Calculated properties

At the r2SCAN+U level, Ag3Ni2RhO6 (space group C2/m) shows an average atomic basin volume of silver from Bader analysis of 15.8 Å³, an average atomic basin volume of nickel from Bader analysis of 8.2 Å³, an average atomic basin volume of rhodium from Bader analysis of 10.5 Å³ and an average atomic basin volume of oxygen from Bader analysis of 10.3 Å³.
According to r2SCAN, Fe2Pd6Pt (space group P21/c, monoclinic) has an average atomic basin volume of iron from Bader analysis of 10.3 Å³, an average atomic basin volume of palladium from Bader analysis of 15.7 Å³ and an average atomic basin volume of platinum from Bader analysis of 17.8 Å³.
According to r2SCAN, NiCr2Se4 (space group C2/m) has an average atomic basin volume of nickel from Bader analysis of 11.3 Å³, an average atomic basin volume of chromium from Bader analysis of 10.5 Å³ and an average atomic basin volume of selenium from Bader analysis of 24.8 Å³.
At the r2SCAN level, ScHf3Sn2C2 (space group P3m1, trigonal) shows an average atomic basin volume of scandium from Bader analysis of 10.8 Å³, an average atomic basin volume of hafnium from Bader analysis of 13.8 Å³, an average atomic basin volume of tin from Bader analysis of 28.8 Å³ and an average atomic basin volume of carbon from Bader analysis of 15.1 Å³.
At the r2SCAN level, LaNb7O19 (space group P321, trigonal) shows an average atomic basin volume of lanthanum from Bader analysis of 18.9 Å³, an average atomic basin volume of niobium from Bader analysis of 8.9 Å³ and an average atomic basin volume of oxygen from Bader analysis of 13.3 Å³.
At the r2SCAN+rVV10 level, Ta2Te2Se (space group C2/m, monoclinic) shows an average atomic basin volume of tantalum from Bader analysis of 15.7 Å³, an average atomic basin volume of tellurium from Bader analysis of 33.6 Å³ and an average atomic basin volume of selenium from Bader analysis of 27.5 Å³.
At the r2SCAN level, YGe2 (space group Cmmm, orthorhombic) shows an average atomic basin volume of yttrium from Bader analysis of 15.7 Å³ and an average atomic basin volume of germanium from Bader analysis of 24.4 Å³.
At the r2SCAN level, Pd2AgAl (space group P4/mmm, tetragonal) shows an average atomic basin volume of palladium from Bader analysis of 19.1 Å³, an average atomic basin volume of silver from Bader analysis of 16.5 Å³ and an average atomic basin volume of aluminum from Bader analysis of 5.6 Å³.
According to r2SCAN+rVV10, K2RuBr4Cl2 (space group C2/m, monoclinic) has an average atomic basin volume of potassium from Bader analysis of 21.5 Å³, an average atomic basin volume of ruthenium from Bader analysis of 13.4 Å³, an average atomic basin volume of bromine from Bader analysis of 34.5 Å³ and an average atomic basin volume of chlorine from Bader analysis of 28.6 Å³.
At the r2SCAN+rVV10 level, K3SeF (space group Pm-3m) shows an average atomic basin volume of potassium from Bader analysis of 20.8 Å³, an average atomic basin volume of selenium from Bader analysis of 51.8 Å³ and an average atomic basin volume of fluorine from Bader analysis of 15.0 Å³.
At the r2SCAN level, LaInGe (space group P3m1, trigonal) shows an average atomic basin volume of lanthanum from Bader analysis of 24.9 Å³, an average atomic basin volume of indium from Bader analysis of 28.3 Å³ and an average atomic basin volume of germanium from Bader analysis of 28.6 Å³.
At the r2SCAN level, Y3VPt12 (space group P4/mmm, tetragonal) shows an average atomic basin volume of yttrium from Bader analysis of 12.1 Å³, an average atomic basin volume of vanadium from Bader analysis of 9.3 Å³ and an average atomic basin volume of platinum from Bader analysis of 18.3 Å³.
At the r2SCAN+rVV10 level, Li2TlAlTe4 (space group I-4, tetragonal) shows an average atomic basin volume of lithium from Bader analysis of 4.0 Å³, an average atomic basin volume of thallium from Bader analysis of 29.6 Å³, an average atomic basin volume of aluminum from Bader analysis of 8.3 Å³ and an average atomic basin volume of tellurium from Bader analysis of 51.7 Å³.
According to r2SCAN, Sr4BiO6 (space group R-3c, rhombohedral) has an average atomic basin volume of strontium from Bader analysis of 17.4 Å³, an average atomic basin volume of bismuth from Bader analysis of 14.5 Å³ and an average atomic basin volume of oxygen from Bader analysis of 16.3 Å³.
At the r2SCAN level, Zr5Ni (space group P4/mmm) shows an average atomic basin volume of zirconium from Bader analysis of 21.0 Å³ and an average atomic basin volume of nickel from Bader analysis of 19.2 Å³.
At the r2SCAN+rVV10 level, rubidium hexaiodostannate (Rb2SnI6) (space group Fm-3m, cubic) shows an average atomic basin volume of rubidium from Bader analysis of 32.1 Å³, an average atomic basin volume of tin from Bader analysis of 17.6 Å³ and an average atomic basin volume of iodine from Bader analysis of 49.8 Å³.
At the r2SCAN level, Ca2RhO4 (space group Pbam) shows an average atomic basin volume of calcium from Bader analysis of 11.4 Å³, an average atomic basin volume of rhodium from Bader analysis of 11.7 Å³ and an average atomic basin volume of oxygen from Bader analysis of 12.8 Å³.
According to r2SCAN+U, monoclinic sodium hexafluorovanadate(III) has an average atomic basin volume of sodium from Bader analysis of 8.1 Å³, an average atomic basin volume of vanadium from Bader analysis of 7.7 Å³ and an average atomic basin volume of fluorine from Bader analysis of 15.2 Å³.
According to r2SCAN, Rh3ZnIn3 (space group R-3m, rhombohedral) has an average atomic basin volume of rhodium from Bader analysis of 19.0 Å³, an average atomic basin volume of zinc from Bader analysis of 13.9 Å³ and an average atomic basin volume of indium from Bader analysis of 17.3 Å³.
At the r2SCAN level, palladium trifluoride (PdF3) (space group Pnma, orthorhombic) shows an average atomic basin volume of palladium from Bader analysis of 12.1 Å³ and an average atomic basin volume of fluorine from Bader analysis of 13.6 Å³.
According to r2SCAN, Ba3AuSi2 (space group P21/c, monoclinic) has an average atomic basin volume of barium from Bader analysis of 32.3 Å³, an average atomic basin volume of gold from Bader analysis of 36.3 Å³ and an average atomic basin volume of silicon from Bader analysis of 32.8 Å³.
At the r2SCAN level, ScZrFeCu (space group F-43m, cubic) shows an average atomic basin volume of scandium from Bader analysis of 11.1 Å³, an average atomic basin volume of zirconium from Bader analysis of 15.7 Å³, an average atomic basin volume of iron from Bader analysis of 20.5 Å³ and an average atomic basin volume of copper from Bader analysis of 19.2 Å³.
According to r2SCAN+rVV10, C7H6ClFO3S (space group P21/c, monoclinic) has an average atomic basin volume of carbon from Bader analysis of 9.9 Å³, an average atomic basin volume of hydrogen from Bader analysis of 6.2 Å³, an average atomic basin volume of oxygen from Bader analysis of 17.0 Å³, an average atomic basin volume of sulfur from Bader analysis of 5.6 Å³, an average atomic basin volume of chlorine from Bader analysis of 29.3 Å³ and an average atomic basin volume of fluorine from Bader analysis of 16.1 Å³.
At the r2SCAN level, Cu7P12S9Br7 (space group P63mc) shows an average atomic basin volume of copper from Bader analysis of 14.6 Å³, an average atomic basin volume of phosphorus from Bader analysis of 17.5 Å³, an average atomic basin volume of sulfur from Bader analysis of 28.2 Å³ and an average atomic basin volume of bromine from Bader analysis of 33.1 Å³.
At the r2SCAN level, CaNiIrSi2 (space group I-4m2, tetragonal) shows an average atomic basin volume of calcium from Bader analysis of 12.4 Å³, an average atomic basin volume of nickel from Bader analysis of 13.8 Å³, an average atomic basin volume of iridium from Bader analysis of 24.2 Å³ and an average atomic basin volume of silicon from Bader analysis of 14.6 Å³.
According to r2SCAN, SnVSe2 (space group P63/mmc, hexagonal) has an average atomic basin volume of tin from Bader analysis of 29.4 Å³, an average atomic basin volume of vanadium from Bader analysis of 10.2 Å³ and an average atomic basin volume of selenium from Bader analysis of 25.4 Å³.
According to r2SCAN, Hf2NbRh (space group P4/mmm, tetragonal) has an average atomic basin volume of hafnium from Bader analysis of 15.4 Å³, an average atomic basin volume of niobium from Bader analysis of 21.3 Å³ and an average atomic basin volume of rhodium from Bader analysis of 21.9 Å³.
At the r2SCAN level, Ca3Mg2Al (space group Cmmm) shows an average atomic basin volume of calcium from Bader analysis of 17.1 Å³, an average atomic basin volume of magnesium from Bader analysis of 38.2 Å³ and an average atomic basin volume of aluminum from Bader analysis of 47.0 Å³.
According to r2SCAN, BaNd2Mo4O16 (space group C2/c, monoclinic) has an average atomic basin volume of barium from Bader analysis of 25.0 Å³, an average atomic basin volume of neodymium from Bader analysis of 15.9 Å³, an average atomic basin volume of molybdenum from Bader analysis of 9.9 Å³ and an average atomic basin volume of oxygen from Bader analysis of 14.8 Å³.
According to r2SCAN+rVV10, TlAcSnCl6 (space group P42nm) has an average atomic basin volume of thallium from Bader analysis of 32.1 Å³, an average atomic basin volume of actinium from Bader analysis of 25.2 Å³, an average atomic basin volume of tin from Bader analysis of 22.6 Å³ and an average atomic basin volume of chlorine from Bader analysis of 36.6 Å³.
At the r2SCAN+U level, ilmenite cobalt titanate shows an average atomic basin volume of cobalt from Bader analysis of 9.2 Å³, an average atomic basin volume of titanium from Bader analysis of 6.9 Å³ and an average atomic basin volume of oxygen from Bader analysis of 11.9 Å³.
At the r2SCAN level, Ni3Zn2Al (space group P4/mmm, tetragonal) shows an average atomic basin volume of nickel from Bader analysis of 14.0 Å³, an average atomic basin volume of zinc from Bader analysis of 11.3 Å³ and an average atomic basin volume of aluminum from Bader analysis of 5.3 Å³.